Simulation summary

## AuGaSe2 in P42/m
HSE06 hybrid DFT results
calculated Eg: 3.37 eV

## Zr₂WSi₂ in P4/mbm, No. 127
OFR2 results
electronic density of states near the Fermi level (within about 0.2 eV): 0.329 states/eV per atom

## AuCu₂Zn in I4/mmm, No. 139
PET-MAD-S 1.6 (machine-learned potential) results
shear modulus (VRH average): 41.93 GPa
E_VRH: 113.3 GPa
single-crystal elastic constant C11: 161.1 GPa
single-crystal elastic constant C12: 112.7 GPa
single-crystal elastic constant C13: 108.4 GPa
single-crystal elastic constant C33: 161.3 GPa

## Ti₂TaNi₂Al₅(101) surface in P4/mbm, No. 127, 3.6 Å film
DFT (PBEsol) results
workfunction: 4.04 eV

## K2CaSnO4 in P2/m, neutral K-on-Ca antisite, 32-atom cell
HSE06 hybrid DFT results
calculated max. energy gap near EF: 3.115 eV
calculated energy gap between occupied and unoccupied states: 0.211 eV
total spin moment per cell: 1 μB
maximum local spin moment: 0.214 μB

## La4H8BrCl3 in Pm
HSE06+D3 results
V/N: 17.8 Å³ per atom

## ordered In₀.₁₂₅Ga₀.₈₇₅P in Amm2, No. 38, point defect Se(P) (site 3 of 4), 1 in 16
r2SCAN meta-GGA results
ΔE_sub: 0.90 eV

## MgPt₁₂Ga₃ in P4/mmm, No. 123, neutral point defect Pt(Ga) (site 2 of 2), 32-atom cell
SOGGA results
electronic density of states near the Fermi level (within about 0.4 eV): 0.779 states/eV per atom

## LaNbO₄ (lanthanum niobate) in P2₁, No. 4, neutral point defect V(O) (site 1 of 4), 24-atom cell, from the pure elements
SCAN+rVV10 results
remark: doubtful: it includes the strain energy of another functional's geometry
formation enthalpy: 6.09 eV

## RbCrSe₂(11-20) surface in R3m, No. 160, 5.7 Å film
DFT (PBEsol) results
remark: doubtful: the gap is so narrow that the bands may be crossed or inverted
calculated Eg: 0.04 eV

## ordered In₀.₆Ga₀.₄As₀.₈Sb₀.₂(010) surface in Cm, No. 8, 8.5 Å film
HISS results
E_vac − E_CBM: 3.66 eV

## TiPdSi(010) surface in Pnma, No. 62, 5.6 Å film
r²SCAN+D3(BJ) results
γ_surf: 2.77 J/m2

## PtNi8 in I4/mmm, (100) surface, 15.0 Å film
HSEsol results
remark: doubtful: it includes the strain energy of another functional's geometry
γ_surf: 1.70 J/m2

## RhNiP(100) surface in P4/nmm, No. 129, 8.7 Å film
r2SCAN meta-GGA results
workfunction: 5.01 eV

## ZrOsFeSn in P-43m
HSE06 hybrid DFT results
E_f: -0.14 eV/atom

## Cd₂GeAs₄ in Pnma, No. 62
DFT-LDA results
remark: doubtful: it includes the strain energy of another functional's geometry
E_f: -0.02 eV/atom